Simulation summary

C26H38Cl2N2O4Ru2 (space group P-1) was studied in r²SCAN+rVV10, where its valence-band separation Ev1 − Ev2 equals 0.73 eV. Rb3Nd2TmTe6 (space group C2/m) was studied in r²SCAN+rVV10, where its valence-band separation Ev1 − Ev2 equals 0.00 eV.